alpha-cristobalite SiO2 (101) surface carrying 4.9 × 10¹⁴ single silanols/cm², band of the O-H stretch of OH bonded to Si (one mode per cell) at the reacting site after the step Sn-O-H* + HfCl4 → Sn-O-HfCl3* + HCl (earlier: SnCl4 binds at O-H and loses Cl as HCl, then H2O replaces the grafted group's Cl with OH, releasing HCl (three times)), cell area 1.6 nm²; r2SCAN+rVV10 (remark: not checked against measurements; the product may have lower forms); IR intensity per cell from the dynamic dipole normal to the surface: 4.3 km/mol
otherwise hydrogen-terminated Si(110) surface, band of the symmetric C-H stretch of CH3 bonded to Ge (one mode per cell) at the reacting site before the step CH3* + H* → CH4(g) (at two bonded surface atoms (Ge-CH3 and Ge-H)), cell area 1.3 nm²; PBEsol (remark: not checked against measurements); IR intensity per cell from the dynamic dipole normal to the surface: 1.9 km/mol
bare m-HfO2(-111), band of the symmetric N-C stretch of CH3 bonded to N (mixed with the Si-O stretch of O bonded to two Hf and Si; the higher in wavenumber of 2 such; one mode per cell) at the reacting site after the step SiMe2(NMe2)2 → SiMe2(NMe2)* + NMe2*, cell area 1.3 nm²; PBEsol (remark: not checked against measurements; the product may have lower forms; rough, from few k-points); absolute IR intensity A per cell (E ∥ surface, both directions summed): 13 km/mol
β-Si3N4(0001) functionalized with NH2 at 6.0/nm² and NH at 6.0/nm², band of the umbrella of CH3 bonded to C (6 modes per cell) at the reacting site after the step N-H* + Mo(NtBu)2(NMe2)2 → N-Mo(NtBu)2(NMe2)* + HNMe2, cell area 1.5 nm²; rev-vdW-DF2 (remark: not checked against measurements; the product may have lower forms); IR intensity per cell from the dynamic dipole normal to the surface: 12 km/mol